Relaxed structures from a DFT study of Ge on Al's site at the Al core of the 90° Shockley partial in AlSb (F-43m)

They can include metastable forms and reference structures, such as a clean host or a free molecule. Learned potentials proposed many of the starting structures, and made any amorphous part.

The defect in the dipole's cell (Al287GeSb288, charge -1), relaxed in r2SCAN:
576
Lattice="21.3824 -21.4636 0.0156 23.9224 21.4636 -0.0279 0 0 17.4789" pbc="T T T"
Sb 22.262 -18.337 0.037
Al 24.756 -17.432 0.031
Sb 24.641 -14.756 0.019
Sb 17.074 -14.743 0.022
Al 19.6 -13.849 0.023
Al 27.126 -13.816 0.008
Sb 11.954 -11.186 0.024
Sb 19.56 -11.166 0.017
Sb 27.091 -11.155 0.004
Al 22.087 -10.28 0.012
Sb 22.117 -7.602 0.012
Al 32.125 -6.754 0.011
Al 9.364 -6.678 0.02
Al 17.083 -6.699 0.008
Al 24.641 -6.703 0.005
Sb 32.162 -4.092 -0.005
Sb 9.264 -3.997 0.025
Sb 17.218 -4.016 0.006
Sb 24.759 -4.027 0.006
Al 4.168 -3.131 0.03
Al 19.789 -3.128 0.003
Sb 20.177 -0.465 -0.002
Sb 41.653 -0.462 -0.008
Sb 23.049 3.13 -0.004
Sb 38.595 3.088 0.026
Sb 15.638 3.262 0.009
Al 33.299 3.897 0.032
Al 41.113 4.04 0.012
Al 18.163 4.074 0.009
Sb 33.33 6.615 0.01
Sb 18.194 6.734 0.003
Sb 25.703 6.706 -0.004
Al 20.705 7.619 0.001
Al 28.248 7.581 -0.005
Al 35.868 7.56 0
Sb 20.718 10.289 0.005
Sb 28.271 10.267 -0.001
Al 15.718 11.139 0.012
Al 23.229 11.183 0
Al 30.807 11.154 0.002
Sb 15.682 13.794 0.039
Sb 30.769 13.846 -0.004
Sb 23.179 13.859 0.003
Al 18.173 14.694 -0.007
Al 25.694 14.75 0.001
Sb 25.576 17.427 0.002
Al 20.535 18.32 -0.003
Al 34.679 -3.289 0.146
Sb 3.802 -0.46 0.123
Al 8.684 0.441 0.075
Al 1.257 0.455 0.076
Ge 15.058 0.685 0.326
Sb 35.188 -0.675 0.58
Al 12.675 0.663 1.423
Sb 13.307 -3.904 2.018
Sb 37.795 -0.645 1.963
Sb 11.964 3.184 2.042
Al 13.252 -6.615 2.12
Al 15.939 -3.069 2.15
Sb 31.246 -0.498 2.076
Al 26.415 0.467 2.141
Al 9.477 7.634 2.121
Sb 18.491 -18.324 2.215
Al 21.002 -17.421 2.216
Sb 20.873 -14.747 2.205
Sb 28.37 -14.726 2.175
Al 15.749 -13.896 2.205
Al 23.385 -13.856 2.199
Sb 15.744 -11.189 2.195
Sb 23.34 -11.18 2.194
Sb 30.828 -11.182 2.165
Al 33.347 -10.361 2.177
Al 18.283 -10.283 2.203
Al 25.849 -10.277 2.192
Al 10.692 -10.244 2.211
Sb 33.328 -7.72 2.176
Sb 18.321 -7.59 2.208
Sb 25.871 -7.606 2.188
Sb 10.699 -7.527 2.202
Al 20.865 -6.706 2.198
Al 28.385 -6.721 2.176
Sb 5.49 -4.009 2.22
Sb 20.993 -4.024 2.205
Sb 28.473 -4.048 2.171
Al 38.226 -3.279 2.186
Al 30.989 -3.177 2.175
Al 23.539 -3.116 2.187
Sb 16.542 -0.421 2.245
Sb 23.863 -0.447 2.19
Al 19.061 0.476 2.2
Al 42.768 0.468 2.207
Sb 4.62 3.113 2.195
Sb 19.323 3.139 2.202
Sb 26.837 3.126 2.178
Al 37.172 3.878 2.193
Al 21.843 4.041 2.191
Al 29.426 3.983 2.178
Al 7.074 4.079 2.15
Al 14.404 4.163 2.183
Sb 37.131 6.605 2.182
Sb 21.937 6.715 2.189
Sb 29.511 6.676 2.185
Sb 14.463 6.798 2.178
Al 32.069 7.544 2.206
Al 16.975 7.624 2.193
Al 24.461 7.61 2.186
Sb 16.971 10.278 2.198
Sb 24.487 10.29 2.188
Sb 32.092 10.257 2.191
Al 19.468 11.177 2.193
Al 27.014 11.179 2.188
Sb 19.414 13.844 2.198
Sb 26.977 13.863 2.188
Al 21.909 14.747 2.189
Al 29.504 14.769 2.189
Sb 21.782 17.419 2.19
Al 24.274 18.327 2.183
Sb 23.918 20.999 2.204
Al 35.821 -6.86 2.271
Al 8.012 -3.049 2.251
Al 5.115 0.458 2.274
Sb 34.524 3.016 2.273
Sb 35.774 -4.219 2.357
Sb 7.72 -0.373 2.417
Al 33.722 0.432 2.497
Sb 12.805 -0.414 3.931
Sb 14.499 -7.52 4.344
Sb 32.064 -4.269 4.338
Al 12.155 -3.018 4.264
Sb 27.566 -0.46 4.343
Sb 41.436 -0.457 4.327
Al 30.092 0.419 4.269
Al 38.812 0.428 4.321
Sb 15.576 3.133 4.336
Al 10.748 4.11 4.28
Sb 10.731 6.763 4.287
Sb 22.265 -18.336 4.395
Al 24.761 -17.434 4.393
Sb 17.064 -14.761 4.385
Sb 24.632 -14.764 4.383
Al 19.593 -13.862 4.386
Al 27.129 -13.866 4.374
Sb 11.957 -11.188 4.389
Sb 19.559 -11.18 4.382
Sb 27.073 -11.202 4.372
Al 22.085 -10.289 4.378
Al 29.577 -10.33 4.355
Al 14.482 -10.234 4.369
Sb 29.561 -7.68 4.361
Sb 22.118 -7.61 4.376
Al 32.081 -6.898 4.358
Al 24.638 -6.705 4.369
Al 9.448 -6.553 4.394
Al 17.057 -6.646 4.381
Sb 39.433 -4.071 4.422
Sb 24.757 -4.031 4.366
Sb 17.15 -3.945 4.392
Sb 9.477 -3.816 4.399
Al 4.138 -3.139 4.392
Al 19.748 -3.104 4.385
Al 27.281 -3.131 4.353
Sb 3.776 -0.467 4.389
Al 1.243 0.456 4.383
Al 15.282 0.459 4.433
Al 22.677 0.465 4.403
Sb 23.056 3.129 4.38
Sb 30.668 3.064 4.387
Sb 38.557 3.104 4.365
Sb 8.255 3.249 4.362
Al 18.081 4.03 4.379
Al 25.605 4.03 4.374
Al 41.098 4.02 4.356
Sb 33.325 6.63 4.419
Sb 18.181 6.699 4.376
Sb 25.715 6.713 4.372
Al 13.223 7.637 4.366
Al 20.689 7.602 4.376
Al 28.261 7.595 4.376
Al 35.872 7.558 4.372
Sb 13.212 10.278 4.362
Sb 20.709 10.275 4.377
Sb 28.298 10.29 4.372
Al 15.724 11.124 4.394
Al 23.219 11.175 4.374
Al 30.836 11.201 4.376
Sb 15.691 13.77 4.431
Sb 23.169 13.851 4.374
Sb 30.838 13.913 4.368
Al 18.159 14.723 4.39
Al 25.681 14.743 4.369
Sb 25.554 17.418 4.367
Al 20.51 18.342 4.366
Al 34.489 -3.308 4.523
Sb 20.111 -0.44 4.456
Al 33.288 3.921 4.463
Al 8.827 0.658 4.699
Sb 33.962 -0.689 4.942
Al 11.189 0.66 5.771
Sb 31.357 -0.7 6.319
Sb 11.931 3.163 6.44
Sb 30.83 -11.197 6.535
Al 28.36 -6.764 6.549
Al 13.249 -6.599 6.548
Sb 28.416 -4.101 6.545
Sb 13.305 -3.887 6.542
Al 30.94 -3.332 6.526
Al 42.738 0.459 6.513
Al 14.416 4.054 6.532
Sb 14.446 6.717 6.538
Al 9.486 7.613 6.49
Al 29.49 14.747 6.547
Al 24.276 18.339 6.548
Sb 23.932 21.015 6.535
Sb 18.475 -18.328 6.568
Al 20.99 -17.432 6.574
Sb 20.865 -14.754 6.573
Sb 28.367 -14.725 6.572
Al 23.379 -13.867 6.569
Al 15.798 -13.841 6.569
Sb 23.328 -11.191 6.565
Sb 15.769 -11.148 6.55
Al 18.303 -10.259 6.562
Al 25.836 -10.295 6.554
Al 33.341 -10.344 6.561
Al 10.696 -10.243 6.575
Sb 33.318 -7.705 6.564
Sb 18.336 -7.573 6.553
Sb 25.847 -7.627 6.556
Sb 10.702 -7.528 6.574
Al 35.808 -6.817 6.618
Al 20.879 -6.699 6.559
Sb 5.465 -4.039 6.563
Sb 21.009 -4.022 6.556
Al 38.159 -3.156 6.595
Al 7.974 -3.07 6.566
Al 23.556 -3.116 6.556
Al 15.914 -3.031 6.611
Sb 23.915 -0.452 6.568
Sb 37.78 -0.485 6.597
Al 4.895 0.446 6.611
Al 18.828 0.465 6.639
Al 26.453 0.467 6.561
Sb 4.609 3.122 6.566
Sb 19.285 3.119 6.567
Sb 26.847 3.129 6.565
Sb 34.745 3.08 6.622
Al 21.813 4.023 6.559
Al 29.433 3.986 6.581
Al 37.278 4.016 6.575
Al 7.076 4.082 6.574
Sb 21.929 6.703 6.558
Sb 29.515 6.679 6.568
Sb 37.194 6.705 6.557
Al 16.951 7.595 6.561
Al 24.453 7.6 6.556
Al 32.069 7.561 6.601
Sb 16.966 10.253 6.575
Sb 24.482 10.28 6.556
Sb 32.093 10.269 6.57
Al 19.461 11.171 6.562
Al 27.008 11.167 6.555
Sb 19.415 13.841 6.569
Sb 26.966 13.849 6.55
Al 21.906 14.759 6.555
Sb 21.781 17.437 6.551
Sb 35.741 -4.167 6.679
Sb 7.384 -0.448 6.656
Sb 16.219 -0.36 6.785
Al 35.259 0.45 6.935
Sb 11.157 -0.434 8.284
Al 11.784 -3.033 8.628
Al 10.752 4.107 8.632
Al 27.118 -13.834 8.745
Sb 27.072 -11.178 8.742
Al 14.499 -10.255 8.74
Al 29.583 -10.321 8.721
Sb 29.573 -7.671 8.733
Sb 14.535 -7.559 8.71
Al 32.085 -6.851 8.75
Al 17.088 -6.68 8.747
Al 24.643 -6.698 8.746
Sb 32.097 -4.221 8.737
Sb 17.217 -4.002 8.746
Sb 24.767 -4.019 8.745
Al 19.786 -3.118 8.749
Al 27.299 -3.116 8.737
Sb 20.166 -0.457 8.749
Sb 27.759 -0.462 8.681
Sb 41.594 -0.446 8.734
Al 30.399 0.362 8.684
Al 22.703 0.462 8.742
Al 39.06 0.476 8.728
Sb 30.765 3.043 8.728
Sb 8.312 3.119 8.727
Sb 23.046 3.128 8.745
Sb 15.651 3.268 8.743
Al 25.596 4.026 8.748
Al 18.14 4.1 8.75
Al 41.132 4.053 8.735
Sb 25.704 6.705 8.745
Sb 10.72 6.758 8.676
Sb 18.21 6.752 8.748
Al 13.223 7.616 8.719
Al 20.712 7.634 8.742
Al 35.887 7.581 8.748
Sb 13.212 10.263 8.726
Sb 20.725 10.3 8.744
Sb 28.273 10.266 8.745
Al 23.232 11.195 8.739
Sb 30.77 13.848 8.741
Sb 23.182 13.87 8.737
Al 18.153 14.738 8.747
Al 25.695 14.758 8.735
Sb 25.576 17.435 8.729
Al 20.515 18.34 8.737
Sb 22.25 -18.34 8.763
Al 24.746 -17.44 8.762
Sb 24.632 -14.766 8.754
Sb 17.089 -14.727 8.757
Al 19.61 -13.835 8.759
Sb 11.961 -11.17 8.764
Sb 19.564 -11.15 8.755
Al 22.091 -10.272 8.751
Sb 22.118 -7.592 8.752
Al 9.366 -6.676 8.762
Sb 39.427 -4.054 8.766
Sb 9.271 -3.995 8.764
Al 4.168 -3.126 8.76
Sb 3.789 -0.457 8.84
Al 8.667 0.432 8.801
Al 1.237 0.452 8.774
Sb 38.614 3.14 8.751
Al 33.395 3.875 8.813
Sb 33.36 6.602 8.775
Al 28.249 7.579 8.752
Al 15.716 11.139 8.754
Al 30.807 11.158 8.756
Sb 15.679 13.793 8.78
Al 34.538 -3.236 8.865
Sb 34.13 -0.624 9.091
Al 15.095 0.686 9.075
Al 12.727 0.668 10.134
Sb 13.312 -3.893 10.761
Sb 11.945 3.175 10.796
Sb 20.878 -14.742 10.942
Sb 28.371 -14.726 10.914
Al 23.388 -13.857 10.938
Al 15.809 -13.832 10.947
Sb 23.339 -11.182 10.933
Sb 30.831 -11.178 10.907
Sb 15.774 -11.14 10.935
Al 25.846 -10.285 10.932
Al 33.35 -10.346 10.93
Al 18.307 -10.245 10.946
Sb 33.328 -7.704 10.937
Sb 25.862 -7.618 10.929
Sb 10.703 -7.524 10.943
Al 20.878 -6.686 10.941
Al 28.375 -6.746 10.921
Al 13.253 -6.6 10.861
Sb 28.455 -4.082 10.92
Sb 21.007 -4.006 10.949
Al 30.97 -3.239 10.919
Al 15.952 -3.061 10.909
Al 23.557 -3.105 10.933
Sb 31.454 -0.623 10.898
Sb 37.917 -0.474 10.931
Sb 23.921 -0.441 10.928
Al 26.506 0.446 10.88
Al 42.812 0.482 10.913
Sb 4.611 3.114 10.93
Sb 19.309 3.128 10.931
Sb 26.871 3.115 10.915
Al 21.824 4.037 10.931
Al 29.473 3.953 10.921
Al 37.298 4.022 10.946
Al 7.068 4.078 10.883
Al 14.386 4.163 10.887
Sb 21.935 6.713 10.926
Sb 29.53 6.655 10.923
Sb 37.206 6.71 10.929
Sb 14.459 6.8 10.925
Al 9.479 7.638 10.86
Al 16.968 7.63 10.929
Al 24.455 7.614 10.926
Sb 32.1 10.247 10.937
Sb 16.971 10.284 10.939
Sb 24.486 10.294 10.925
Al 19.467 11.185 10.927
Al 27.011 11.186 10.925
Sb 19.417 13.852 10.926
Sb 26.976 13.87 10.923
Al 21.911 14.756 10.922
Al 29.502 14.776 10.927
Sb 21.79 17.428 10.914
Al 24.281 18.331 10.912
Sb 23.95 21.005 10.921
Sb 18.494 -18.313 10.95
Al 21.004 -17.419 10.951
Al 10.696 -10.241 10.955
Sb 18.333 -7.557 10.953
Al 35.814 -6.799 10.981
Sb 35.759 -4.151 11.025
Sb 5.488 -4.003 10.954
Al 38.19 -3.15 10.957
Al 8.011 -3.047 10.986
Sb 16.543 -0.443 11.02
Al 5.107 0.458 10.999
Al 19.037 0.457 10.963
Sb 34.79 3.031 10.992
Al 32.089 7.529 10.959
Sb 7.71 -0.372 11.149
Al 35.379 0.381 11.152
Sb 12.758 -0.409 12.665
Al 12.147 -3.008 13.002
Al 10.735 4.126 12.998
Sb 10.727 6.778 13.033
Sb 22.262 -18.332 13.137
Al 24.76 -17.433 13.134
Sb 24.637 -14.761 13.124
Sb 17.097 -14.731 13.13
Al 27.133 -13.861 13.114
Al 19.618 -13.843 13.13
Sb 11.963 -11.183 13.134
Sb 19.574 -11.163 13.122
Sb 27.081 -11.195 13.113
Al 22.098 -10.277 13.12
Al 29.584 -10.314 13.097
Al 14.488 -10.227 13.112
Sb 29.578 -7.664 13.108
Sb 22.13 -7.6 13.117
Sb 14.501 -7.515 13.083
Al 32.091 -6.84 13.119
Al 24.651 -6.698 13.115
Al 9.445 -6.552 13.132
Al 17.06 -6.642 13.138
Sb 32.095 -4.213 13.116
Sb 39.461 -4.061 13.122
Sb 24.78 -4.024 13.11
Sb 9.472 -3.817 13.137
Al 4.141 -3.135 13.128
Al 19.749 -3.1 13.13
Al 27.311 -3.127 13.111
Sb 3.793 -0.461 13.131
Sb 27.691 -0.469 13.072
Sb 41.654 -0.441 13.114
Al 30.272 0.366 13.103
Al 1.262 0.462 13.117
Al 22.699 0.463 13.133
Al 39.13 0.487 13.073
Sb 30.74 3.037 13.109
Sb 15.562 3.126 13.051
Sb 23.059 3.129 13.108
Sb 38.624 3.141 13.128
Sb 8.245 3.255 13.102
Al 18.067 4.025 13.1
Al 25.611 4.026 13.096
Al 41.14 4.053 13.115
Sb 33.364 6.564 13.141
Sb 18.176 6.696 13.11
Sb 25.716 6.711 13.102
Al 13.223 7.641 13.11
Al 20.685 7.599 13.107
Al 28.262 7.596 13.096
Al 35.886 7.565 13.116
Sb 13.215 10.287 13.115
Sb 20.709 10.271 13.106
Sb 28.297 10.292 13.103
Al 15.722 11.15 13.125
Al 23.217 11.177 13.109
Al 30.836 11.204 13.109
Sb 15.691 13.802 13.141
Sb 23.171 13.853 13.106
Sb 30.835 13.916 13.105
Al 18.169 14.735 13.114
Al 25.682 14.746 13.106
Sb 25.557 17.422 13.101
Al 20.544 18.342 13.105
Sb 17.15 -3.943 13.153
Al 34.542 -3.247 13.211
Sb 20.131 -0.438 13.201
Al 15.236 0.454 13.156
Al 33.391 3.821 13.167
Sb 34.244 -0.614 13.359
Al 8.81 0.663 13.437
Al 11.175 0.663 14.5
Sb 31.53 -0.577 15.214
Sb 37.967 -0.482 15.233
Al 26.471 0.462 15.248
Sb 11.908 3.166 15.167
Al 14.397 4.031 15.239
Al 9.484 7.63 15.232
Sb 18.492 -18.321 15.334
Al 21.003 -17.424 15.329
Sb 20.877 -14.747 15.319
Sb 28.369 -14.717 15.315
Al 23.389 -13.858 15.312
Al 15.797 -13.847 15.309
Sb 15.768 -11.155 15.291
Sb 23.34 -11.183 15.307
Sb 30.835 -11.179 15.28
Al 18.304 -10.268 15.304
Al 25.848 -10.281 15.295
Al 33.343 -10.317 15.308
Al 10.693 -10.247 15.314
Sb 33.333 -7.674 15.314
Sb 18.34 -7.584 15.298
Sb 25.868 -7.613 15.3
Sb 10.698 -7.532 15.313
Al 35.83 -6.801 15.345
Al 20.882 -6.703 15.3
Al 28.381 -6.733 15.293
Al 13.246 -6.612 15.288
Sb 28.472 -4.073 15.299
Sb 5.459 -4.037 15.304
Sb 21.014 -4.026 15.293
Sb 13.289 -3.9 15.28
Al 30.97 -3.162 15.272
Al 38.219 -3.161 15.3
Al 7.97 -3.073 15.303
Al 23.561 -3.118 15.291
Sb 23.933 -0.455 15.289
Al 42.859 0.478 15.296
Sb 4.608 3.124 15.311
Sb 19.288 3.127 15.289
Sb 26.855 3.127 15.279
Al 21.821 4.027 15.287
Al 29.439 3.998 15.259
Al 37.282 3.992 15.322
Al 7.074 4.087 15.314
Sb 14.448 6.698 15.281
Sb 21.927 6.705 15.292
Sb 29.514 6.687 15.283
Sb 37.195 6.687 15.301
Al 32.074 7.546 15.294
Al 16.947 7.596 15.291
Al 24.453 7.6 15.287
Sb 16.962 10.258 15.305
Sb 24.48 10.28 15.291
Sb 32.094 10.259 15.293
Al 19.464 11.158 15.292
Al 27.006 11.167 15.288
Sb 19.424 13.824 15.287
Sb 26.963 13.85 15.288
Al 21.915 14.749 15.295
Al 29.487 14.749 15.284
Sb 21.8 17.423 15.291
Al 24.293 18.333 15.294
Sb 24.015 21.016 15.303
Sb 35.789 -4.153 15.373
Al 15.889 -3.051 15.374
Sb 7.394 -0.447 15.413
Al 4.899 0.447 15.366
Al 18.849 0.48 15.382
Sb 34.757 3.014 15.395
Sb 16.208 -0.352 15.532
Al 35.429 0.382 15.518
Sb 11.185 -0.44 17.017
Al 30.211 0.421 17.302
Sb 14.53 -7.575 17.45
Al 11.781 -3.051 17.369
Sb 27.643 -0.455 17.438
Al 39.134 0.438 17.407
Al 10.751 4.115 17.358
Sb 10.719 6.763 17.416
Al 14.491 -10.273 17.48
Al 29.602 -10.283 17.464
Sb 29.614 -7.621 17.475
Sb 39.461 -4.111 17.467
Al 27.286 -3.118 17.465
Al 22.71 0.465 17.457
Sb 8.315 3.124 17.47
Sb 30.679 3.079 17.451
Al 25.6 4.027 17.464
Al 13.223 7.611 17.452
Sb 13.217 10.256 17.458
